Computed values

Task: estimate the r²SCAN result for HfLuN2 (R-3m).
Answer: net spin moment 0.00 μB per atom